Calculated properties

With r2SCAN on r2SCAN+rVV10 geometries, we obtain for a Ta atom (in Cl4Ta; bonded to 4 Cl, and to 2 O of the surface) of reacted TaCl5 (split into Cl4Ta (on O and Zn) and Cl (on Zn)) on hydroxylated wurtzite ZnO(0001), with 5.6 bridging OH per nm² (coverage 0.92 per nm²) (remark: the slab has an unscreened polarization field; other products may be lower; less sure, as electrons probably drifted into a level that the hole pulls down) a Bader charge of Ta (with the core hole, counting its charge) of 2.44 e and an adsorbate's gain of Bader electrons with the core hole (which overstates the charge transfer) of 0.53.

With RPBE on rescaled rev-vdW-DF2 geometries, we obtain for a stepped Ir(211) slab with one H-for-Ir substitution in its topmost atomic plane (H sits at the side of the vacancy, whose formation is included) (remark: the same calculation in rev-vdW-DF2 missed its lab check on pure metals) a substitution energy (H taken from gaseous ½ H2, Ir returned to solid Ir) of -0.18 eV and a segregation energy (from the like site 4.6 Å deep, negative if this site is favored) of -2.09 eV.

Calculations on the reaction Si-O + HF → Si-F + H-O of one molecule with one Si-O bond in Y2Si2O7 (amorphous) (at one 1.64 Å bond picked as typical, with the attacked Si bonded to 4 O, and the leaving O to 2 Si at an angle of 134° to the bond) with r2SCAN+rVV10 (remark: not checked against measurements; a learned potential made the glass; other bonds change too; the search is unsure in glasses with a metal) yield an energy of the molecule beside the bond before it reacts (relative to the free gas and the empty glass) of 0.86 eV.

With B3LYP-D4/C-PCM, we obtain for the transition state in the aqueous cleavage of the Mo-N bond of MoO2(OH)-NHMoO2OH (a cluster model of the oxidised surface of a nitride of Mo) by OH⁻ (3 further explicit waters, etchant at 1 mol/L, hydrolysis; at this point: Mo-N breaks) a Mo-N distance (bond to the leaving group) of 3.207 Å and a magnitude of the imaginary frequency of 103 cm-1.